Calculated properties

Al3B2P4As (Cm), (010) surface, 7.1 Å film by LDA -> valence band maximum below the vacuum level 5.53 eV
W4Cr9 (R-3m, no. 166) by HSE06 -> computed bandgap 0.00 eV
Ta3Cr2Mn (Cmmm, no. 65) by PET-OMat-S (machine-learned potential) -> S-wave velocity of the polycrystalline material 2.503 km/s, elastic-constant Debye temperature TD 341.4 K
α-ZrI2 (P21/m), sheet, 1 layer by r2SCAN+D3(BJ) -> computed minimum direct energy gap 0.638 eV [experimental value: bulk ZrI2 (α (β-MoTe2 type), P21/m): band gap = 0.1 eV (approximate, electrical)]
Fe6Co6NiPd (Amm2, no. 38) by PET-OMat-S (machine-learned potential) -> G_VRH 55.59 GPa, Hill-averaged Young's modulus 150.8 GPa, maximum zone-centre phonon frequency ω_max of the modelled cell 298.6 cm^-1, mixing energy relative to Fe3Co3Pd and Fe3Co3Ni in the I4mm structure 11.91 meV per atom, VRH Poisson's ratio 0.356, longitudinal wave speed cL in a polycrystal 5.367 km/s
(100) SrNiSiN surface (P4/nmm, no. 129), t_film = 7.5 Å by r2SCAN -> E_surf 1.34 J m-2
ScV2B6 (P6/mmm), (10-10) surface, 9.1 Å film by HSEsol -> work function Φ 5.53 eV
IrCoGe4 (P4/mmm, no. 123) by PBEsol -> density of states within about 0.2 eV of the Fermi energy 0.406 states/eV per atom, G_VRH 36.16 GPa, Hill-averaged Young's modulus 100.2 GPa, elastic constant C11 192.0 GPa, elastic constant C12 106.0 GPa, elastic constant C13 132.8 GPa
CrRuIrGa (F-43m), (110) surface, 4.2 Å film by PBEsol (remark: not the ground state) -> net spin moment 0.00 μ_B/atom
(100) BaGaSbF surface (P4/nmm, no. 129), t_film = 9.6 Å by r2SCAN+SOC -> computed bandgap 0.42 eV
(11-20) TiV3C2P2 surface (P3m1, no. 156), t_film = 4.6 Å by HSE06 (remark: doubtful: it includes the strain energy of another functional's geometry) -> E_surf 2.67 J m-2
In4N2PSb (Amm2, no. 38), As-for-Sb substitution (As_Sb), 1/4 substitution by MVS -> density of states within about 0.4 eV of the Fermi energy 0.097 states/eV per atom
dolerophanite (Cu2SO5), P-for-O substitution (P_O) (site 3 of 4), 1/20 substitution by r2SCAN -> substitutional energy 3.08 eV
D03 WTa3 by MS-PBEl -> density of states within about 0.4 eV of the Fermi energy 1.027 states/eV per atom
Pb6SSeTe4 (P1), In substituting for Pb (next to 2 S and 4 Te), 1 in 18 by r2SCAN -> cell parameter a 4.507 Å, unit-cell parameter b 9.152 Å, lattice constant c 10.03 Å, mean dopant-site bond length (CN = 6) 3.146 Å, relative change in volume per atom -0.744 %
(100) NaCd2InS4 surface (I-42m, no. 121), t_film = 6.0 Å by HISS -> computed minimum direct energy gap 2.932 eV
(001) AgZn4 surface (Immm, no. 71), t_film = 13.6 Å by PET-MAD-S 1.6 (machine-learned potential) -> E_surf 1.19 J m-2
YMo3WCu3O12 (R-3, no. 148) by PBEsol -> enthalpy of formation -1.73 eV per atom
beryllium hydride (I-42d, no. 122), neutral F at an interstitial site (F_i), 48-atom supercell, referenced to the pure elements by PBEsol+D3(BJ) (remark: doubtful: it includes the strain energy of another functional's geometry) -> formation energy E_f -2.29 eV
Ba7SrPb2Te10 (Amm2, no. 38) by r2SCAN -> volume 41.7 Å^3/atom
BaCoTaO5 (C2/c, no. 15) by HSE06 -> net spin moment 0.50 μ_B/atom
CaYPS (R3m, no. 160) by PBEsol (remark: doubtful) -> average electron effective mass 0.27 m_0
(10-10) KSrSb surface (P6_3/mmc, no. 194), t_film = 20.0 Å by r2SCAN (remark: doubtful) -> work function Φ 3.57 eV
(100) MnNbO4 surface (I-4m2, no. 119), t_film = 5.8 Å by AM05 (remark: doubtful: it includes the strain energy of another functional's geometry) -> E_surf 0.72 J m-2